Relaxed structures from a DFT study of C on O's site next to Ti on Zr's site in ZrO2 (P21/c); at a 3-fold site of O

They can include metastable forms, forms that only their symmetry keeps from distorting, and reference structures, such as a clean host or a free molecule. Many lattices were held, and may come from another functional. Learned potentials proposed many of the starting structures, and made any amorphous part.

A supercell with the defect (1 C, 47 O, 1 Ti and 23 Zr atoms, charge +4), relaxed in r2SCAN:
72
Lattice="-6.0151 5.2249 5.2704 -6.0151 -5.2249 5.2704 3.43 0 10.5114" pbc="T T T"
O -3.447 0.953 3.424
Zr -1.791 -0.234 3.741
Zr -4.706 -2.788 4.179
Zr -4.687 2.389 4.185
O -2.974 -1.736 4.487
O -1.139 1.305 5.165
O -0.631 -1.279 5.35
O -5.792 3.952 5.341
O -5.784 -1.281 5.398
O -3.928 1.726 6.092
O -3.924 -3.584 6.181
Zr -2.166 2.717 6.348
Zr -2.235 -2.389 6.393
Zr 0.064 0.177 6.743
Zr -5.132 0.211 6.8
O -3.406 -0.868 7.086
O -6.737 1.336 7.793
O -1.531 1.301 7.787
O -6.399 -3.907 7.892
O -6.251 -1.313 8.013
O -1.06 -1.324 7.981
O -6.231 3.879 8.001
O 0.834 0.845 8.625
O -4.393 0.892 8.736
O -9.528 0.91 8.755
Zr 2.558 -0.215 8.915
Zr -7.836 -0.218 9.018
Zr -2.655 -0.185 8.977
Zr -5.7 2.345 9.382
Zr -0.322 2.289 9.406
Zr -5.601 -2.665 9.493
O -3.763 -1.849 9.617
O -3.9 3.583 9.578
O -9.044 -1.623 9.902
O -7.139 1.25 10.426
O -1.967 1.312 10.406
O -6.615 -1.274 10.616
O -1.495 -1.245 10.623
O -4.734 -3.575 11.196
O 0.416 1.678 11.301
O -4.756 1.804 11.303
Zr -3.051 -2.41 11.607
Zr -2.985 2.821 11.655
Zr -11.249 0.182 11.908
Zr -5.882 0.258 11.962
Zr -0.824 0.224 12.068
O -4.207 -0.853 12.289
O 0.92 -0.848 12.338
O -4.21 4.326 12.283
O -9.648 -1.071 12.721
O -2.401 -3.861 13.034
O -7.523 1.332 13.036
O -2.423 1.36 13.053
O -6.957 -1.415 13.182
O -1.885 3.879 13.243
O -1.917 -1.327 13.285
C -9.313 -0.96 13.972
O -5.434 0.703 14.072
Zr -3.5 -0.229 14.278
Ti -7.501 -0.04 14.417
Zr -6.359 2.581 14.703
O -4.612 3.457 14.921
O -4.648 -1.767 14.986
O -2.851 -3.963 15.662
O -7.882 1.278 15.684
O -2.834 1.259 15.669
O -7.37 -1.262 15.877
O -5.657 1.801 16.639
Zr -3.929 -2.383 16.891
Zr -3.936 2.815 16.897
Zr -6.798 0.265 17.399
O -5.146 -0.919 17.658

A supercell with the defect (1 C, 47 O, 1 Ti and 23 Zr atoms, charge +4), relaxed in HSE06:
72
Lattice="-6.0151 5.2249 5.2704 -6.0151 -5.2249 5.2704 3.43 0 10.5114" pbc="T T T"
O -3.434 0.969 3.407
Zr -1.796 -0.239 3.742
Zr -4.699 -2.787 4.18
Zr -4.679 2.389 4.188
O -2.982 -1.721 4.509
O -1.132 1.308 5.169
O -5.795 3.953 5.346
O -5.793 -1.282 5.404
O -0.64 -1.28 5.356
O -3.913 1.708 6.073
O -3.913 -3.597 6.161
Zr -2.166 2.707 6.345
Zr -2.233 -2.389 6.392
Zr 0.075 0.176 6.748
Zr -5.125 0.212 6.806
O -3.413 -0.89 7.108
O -6.722 1.334 7.788
O -1.515 1.299 7.786
O -6.374 -3.906 7.895
O -6.264 -1.311 8.02
O -1.065 -1.329 7.99
O -6.248 3.876 8.006
O 0.855 0.875 8.599
O -9.516 0.925 8.735
O -4.379 0.909 8.713
Zr 2.56 -0.212 8.907
Zr -7.841 -0.218 9.017
Zr -2.654 -0.188 8.974
Zr -5.698 2.34 9.381
Zr -0.316 2.289 9.411
Zr -5.608 -2.659 9.506
O -3.915 3.594 9.587
O -3.787 -1.812 9.65
O -9.045 -1.616 9.916
O -7.124 1.248 10.421
O -1.951 1.312 10.405
O -6.625 -1.278 10.626
O -1.502 -1.249 10.629
O -4.72 -3.598 11.17
O 0.433 1.657 11.282
O -4.743 1.787 11.285
Zr -3.054 -2.406 11.601
Zr -2.984 2.815 11.655
Zr -11.248 0.191 11.9
Zr -5.872 0.259 11.966
Zr -0.815 0.224 12.073
O -4.214 -0.87 12.312
O -4.221 4.301 12.304
O 0.905 -0.869 12.365
O -9.664 -1.073 12.736
O -2.386 -3.863 13.024
O -7.518 1.322 13.029
O -2.409 1.359 13.047
O -6.966 -1.41 13.193
O -1.895 3.88 13.244
O -1.925 -1.326 13.293
C -9.328 -0.967 13.978
O -5.419 0.724 14.05
Zr -3.498 -0.23 14.278
Ti -7.518 -0.043 14.404
Zr -6.347 2.578 14.711
O -4.662 -1.742 15.01
O -4.629 3.497 14.955
O -2.837 -3.96 15.655
O -7.862 1.283 15.673
O -2.818 1.262 15.663
O -7.386 -1.256 15.873
O -5.635 1.782 16.622
Zr -3.936 -2.372 16.887
Zr -3.934 2.819 16.899
Zr -6.791 0.27 17.394
O -5.159 -0.935 17.678

A supercell with the defect (1 C, 47 O, 1 Ti and 23 Zr atoms, charge +4), relaxed in PBEsol:
72
Lattice="-6.0151 5.2249 5.2704 -6.0151 -5.2249 5.2704 3.43 0 10.5114" pbc="T T T"
O -3.448 0.948 3.422
Zr -1.792 -0.241 3.74
Zr -4.711 -2.795 4.183
Zr -4.688 2.381 4.184
O -2.979 -1.733 4.491
O -1.139 1.304 5.168
O -0.633 -1.279 5.349
O -5.794 3.954 5.338
O -5.79 -1.281 5.398
O -3.927 1.726 6.088
O -3.925 -3.584 6.17
Zr -2.165 2.72 6.346
Zr -2.234 -2.384 6.39
Zr 0.059 0.183 6.743
Zr -5.137 0.218 6.8
O -3.414 -0.876 7.092
O -6.737 1.338 7.789
O -1.53 1.299 7.787
O -6.4 -3.901 7.894
O -6.254 -1.311 8.014
O -1.066 -1.32 7.981
O -6.232 3.88 7.998
O 0.837 0.841 8.622
O -4.391 0.895 8.727
O -9.522 0.914 8.752
Zr 2.56 -0.224 8.912
Zr -7.835 -0.222 9.016
Zr -2.657 -0.191 8.975
Zr -5.698 2.342 9.377
Zr -0.322 2.277 9.406
Zr -5.609 -2.662 9.503
O -3.774 -1.838 9.631
O -3.886 3.572 9.571
O -9.04 -1.635 9.892
O -7.137 1.251 10.423
O -1.961 1.307 10.407
O -6.623 -1.27 10.618
O -1.5 -1.246 10.623
O -4.739 -3.567 11.204
O 0.421 1.673 11.299
O -4.75 1.801 11.294
Zr -3.054 -2.401 11.61
Zr -2.982 2.827 11.652
Zr -11.257 0.19 11.908
Zr -5.887 0.269 11.962
Zr -0.827 0.229 12.07
O 0.914 -0.853 12.343
O -4.211 -0.85 12.299
O -4.214 4.323 12.282
O -9.643 -1.054 12.712
O -2.4 -3.86 13.038
O -7.512 1.34 13.036
O -2.419 1.361 13.052
O -6.952 -1.424 13.179
O -1.888 3.878 13.242
O -1.922 -1.329 13.285
C -9.289 -0.965 13.966
O -5.434 0.701 14.069
Zr -3.497 -0.236 14.278
Ti -7.467 -0.051 14.427
Zr -6.368 2.58 14.704
O -4.618 3.457 14.924
O -4.655 -1.764 14.992
O -2.856 -3.965 15.66
O -7.879 1.276 15.686
O -2.831 1.258 15.667
O -7.368 -1.266 15.884
O -5.655 1.802 16.635
Zr -3.931 -2.375 16.891
Zr -3.935 2.821 16.893
Zr -6.799 0.277 17.404
O -5.151 -0.918 17.66

A supercell with the defect (1 C, 47 O, 1 Ti and 23 Zr atoms, charge +4), relaxed in RPBE:
72
Lattice="-6.0151 5.2249 5.2704 -6.0151 -5.2249 5.2704 3.43 0 10.5114" pbc="T T T"
O -3.463 0.93 3.447
Zr -1.791 -0.235 3.739
Zr -4.711 -2.792 4.178
Zr -4.692 2.383 4.186
O -2.962 -1.759 4.46
O -1.146 1.297 5.167
O -0.624 -1.276 5.346
O -5.785 3.958 5.336
O -5.775 -1.278 5.393
O -3.947 1.754 6.121
O -3.937 -3.567 6.203
Zr -2.163 2.718 6.345
Zr -2.238 -2.388 6.393
Zr 0.06 0.175 6.745
Zr -5.138 0.214 6.8
O -3.396 -0.844 7.058
O -6.753 1.34 7.794
O -1.546 1.299 7.79
O -6.412 -3.905 7.898
O -6.24 -1.318 8.006
O -1.054 -1.328 7.973
O -6.221 3.879 7.996
O 0.81 0.809 8.66
O -9.546 0.883 8.779
O -4.412 0.869 8.767
Zr 2.56 -0.217 8.918
Zr -7.832 -0.222 9.015
Zr -2.66 -0.19 8.976
Zr -5.707 2.347 9.382
Zr -0.33 2.283 9.405
Zr -5.594 -2.673 9.49
O -3.738 -1.898 9.573
O -3.906 3.597 9.569
O -9.029 -1.649 9.874
O -7.154 1.249 10.429
O -1.984 1.308 10.408
O -6.603 -1.269 10.608
O -1.49 -1.24 10.615
O -4.746 -3.556 11.221
O 0.398 1.705 11.328
O -4.771 1.828 11.322
Zr -3.048 -2.41 11.604
Zr -2.984 2.826 11.658
Zr -11.256 0.189 11.913
Zr -5.883 0.266 11.959
Zr -0.829 0.227 12.066
O -4.192 -0.833 12.259
O 0.937 -0.819 12.307
O -4.195 4.352 12.264
O -9.635 -1.038 12.7
O -2.416 -3.857 13.041
O -7.534 1.334 13.037
O -2.434 1.36 13.058
O -6.942 -1.429 13.171
O -1.874 3.874 13.242
O -1.906 -1.33 13.277
C -9.3 -0.948 13.963
O -5.431 0.697 14.081
Zr -3.496 -0.233 14.274
Ti -7.485 -0.045 14.422
Zr -6.362 2.58 14.699
O -4.593 3.418 14.888
O -4.636 -1.788 14.959
O -2.869 -3.962 15.666
O -7.903 1.268 15.689
O -2.846 1.253 15.674
O -7.362 -1.272 15.885
O -5.681 1.829 16.663
Zr -3.928 -2.381 16.89
Zr -3.937 2.819 16.895
Zr -6.803 0.267 17.402
O -5.131 -0.894 17.631
